At the r²SCAN level, Ti2FeNiRh2Al2 [P-4m2] shows a DOS at E_F of 0.47 per eV per atom.
According to r²SCAN, ScTi2Pd3 [Cmmm] has a main component V_zz of the EFG tensor at Sc of -1.22 ×10²¹ V/m², a Sc-site field-gradient asymmetry parameter of 0.97, a Sc quadrupolar coupling constant C_Q (absolute value) of 6.50 MHz and a highest Sc NQR frequency of 1.25 MHz.
According to r²SCAN, La2InGa2 [C2/m] has a DOS at E_F of 0.37 per eV per atom.
According to HSE, Nd4Re2O11 [P4_2/n] (remark: 4f levels left out) has a theoretical smallest valence-to-conduction band separation at the same k-point of 1.66 eV, a theoretical E_gap with SO coupling of 1.66 eV and a theoretical smallest same-k valence-to-conduction gap with SOC of 1.68 eV.
According to r2SCAN + SOC, C4H7N2O3PZn [P2_12_12_1] has a spin splitting ΔE_VB of 0.00 meV and a spin-orbit-induced spin splitting in the conduction band of 0.00 meV.
According to HSE, CaNi3ZnC [P6/mmm] has a theoretical band-gap energy of 0.00 eV.
According to r2SCAN + SOC, CaICl2 [P-1] has a spin splitting ΔE_VB of 0.00 meV, a VB spin-splitting coefficient α of 0.00 eV Å, a spin-orbit-induced spin splitting in the conduction band of 0.00 meV and a spin-splitting coefficient α_CB of 0.00 eV Å.
At the r²SCAN level, YBi3O6 [R-3] shows a valence-band hole effective mass within the ab plane of 2.5 m_0 and an effective hole mass along the crystallographic c axis of 7.1 m_0.